First-principles data

AlH3* + CuI* → AlH3I* + Cu* over the Al/Cu-terminated (101) face of theta-CuAl2 by optB88-vdW//rev-vdW-DF2 (remark: this method puts whole depositions too far uphill) -> energy of reaction with all species adsorbed separately 0.23 eV
H-elimination step cyclo[CH(SiH2)CHCHCHCH]* → cyclo[CH(SiH)CHCHCHCH]* + H* on a Ti5Si3(0001) slab with Si/Ti termination by optB88-vdW//rev-vdW-DF2 (remark: not checked against measurements; the program warned about an electronic state) -> energy of reaction with all species adsorbed separately -0.60 eV
silanol-terminated SiO2(101) in the α-cristobalite structure, αOH = 4.9 OH/nm² (single silanols only), reaction O-InMe2* → O-In(CH2)* + CH4 (hydrogen transfer between ligands; following O-H* + InMe3 → O-InMe2* + CH4; the grafted In is bonded to one O and one OH of the surface), cell cross-section 1.63 nm² parallel to the surface by RPBE//r2SCAN+rVV10 (remark: not checked against measurements; other bonds change too) -> energy of reaction to the separated products -0.37 eV
Hf(NH₃)F₂* → Hf(NH₂)F₂* + H* on Hf/N-terminated HfN(100) by optB88-vdW//rev-vdW-DF2 (remark: this method puts whole depositions too far uphill) -> energy of reaction with all species adsorbed separately -1.11 eV